Calculated properties

Within PBEsol on HSE06 geometries, a complex of lithium replacing gallium and tin replacing gallium (Li_Ga–Sn_Ga) in beta-Ga2O3 (C2/m) (charge 0, spin 1/2, on the Ga site with 6 O at a mean 2.00 Å and the Ga site with 6 O at a mean 2.00 Å, about C1 symmetry, nucleus: Li with 6 O at 1.97 to 2.16 Å, part of the defect, 2.15 Å from the atom with the most spin) is found to have an isotropic ⁷Li hyperfine coupling a of -1.34 MHz, an axial ⁷Li hyperfine coupling b (A∥ = a + 2b) of 1.40 MHz, a quadrupole coupling eQVzz/h of ⁷Li of -0.07 MHz and a net spin on the atom (in its Voronoi cell) of -0.002 electrons.

A complex of calcium replacing aluminum and lithium replacing aluminum (Ca_Al–Li_Al) in wurtzite AlN (P63mc) (charge -2, spin 1/2, about Cs symmetry, nucleus: Li with 4 N at 1.98 to 2.07 Å, part of the defect, 2.07 Å from the atom with the most spin) was studied in r2SCAN on HSE06 geometries, where its isotropic ⁷Li hyperfine coupling a equals -4.33 MHz, its axial ⁷Li hyperfine coupling b (A∥ = a + 2b) equals 2.36 MHz, its quadrupole coupling eQVzz/h of ⁷Li equals -0.19 MHz and its net spin on the atom (in its Voronoi cell) equals 0.002 electrons.